Calculated properties

K3Y3ZrSe8 (space group R-3m) by r2SCAN+rVV10 -> energy above hull 10 meV/atom, cohesive energy 4.84 eV/atom, density 4.13 g/cm³
Al₃AgLa (space group I4mm) by r2SCAN meta-GGA -> permittivity at 633 nm (ε1) -3.6, permittivity at 633 nm (ε2) 27
WZnAl2 (space group I4/mmm) by r2SCAN meta-GGA -> calculated band gap 0.00 eV
TiCrY₂O₆ (space group P2₁/c) by r2SCAN+U -> bulk modulus 200 GPa
WSrF₅ (space group C2/c) by r2SCAN+U -> mean Bader basin volume (Sr) 17.1 Å³, mean Bader basin volume (W) 14.9 Å³, mean Bader basin volume (F) 17.1 Å³
Ga₁₀PtCa₂ (space group I4/mmm) by r2SCAN meta-GGA -> states at the Fermi level per eV per atom of its element (Ca 3d) 0.20, states at the Fermi level per eV per atom of its element (Pt 5d) 0.094, states at the Fermi level per eV per atom of its element (Ga 4s) 0.052, states at the Fermi level per eV per atom of its element (Ga 4p) 0.23
Cu₅Mg₇Y (space group Imm2) by r2SCAN meta-GGA -> states at the Fermi level 0.45 per eV per atom
La3CuGe2 (space group Pnma) by r2SCAN meta-GGA -> electrons per atom (filled shells, Ge 4s) 1.4, band centre from the Fermi level (filled shells, Ge 4s) -8.10 eV, electrons per atom (filled shells, Ge 4p) 3.1, band centre from the Fermi level (filled shells, Ge 4p) -1.80 eV
ordered Hf₁.₅Zr₀.₅Al (space group Fmm2) by r2SCAN meta-GGA -> states at the Fermi level per eV per atom of its element (Hf 5d) 0.98, states at the Fermi level per eV per atom of its element (Zr 4d) 0.95, states at the Fermi level per eV per atom of its element (Al 3p) 0.46
Fe₄Li₂₁O₁₆ (space group C2) by r2SCAN+U -> mean Bader charge (Li) 0.88 e, mean Bader charge (Fe) 1.60 e, mean Bader charge (O) -1.55 e
RaLiBS₃ (space group P2₁/c) by r2SCAN meta-GGA -> formation energy -1.47 eV/atom
NiCsP₃O₉ (space group R3) by r2SCAN+U -> electrons per atom (filled shells, Cs 5p) 6.0, band centre from the valence band top (filled shells, Cs 5p) -5.59 eV, electrons per atom (filled shells, Ni 3d) 8.2, band centre from the valence band top (filled shells, Ni 3d) -1.66 eV, electrons per atom (filled shells, P 3p) 1.1, band centre from the valence band top (filled shells, P 3p) -5.86 eV
Sr4Ga2Si5 (space group P2/m) by r2SCAN meta-GGA -> permittivity at 633 nm (ε1) 4.5, permittivity at 633 nm (ε2) 15
AlAu₅Cu₄ (space group P4/mmm) by r2SCAN meta-GGA -> elastic constant (C11) 154 GPa, elastic constant (C12) 154 GPa, elastic constant (C13) 150 GPa, elastic constant (C33) 182 GPa, elastic constant (C44) 62.5 GPa, elastic constant (C66) 72.6 GPa
ReKH₂Cl₈ (space group P-1) by r2SCAN+rVV10 -> volume 22.7 Å³/atom
LaCoSn2Bi (space group P4/mmm) by r2SCAN+rVV10 -> mean interband ε2 from 800 to 2500 nm 32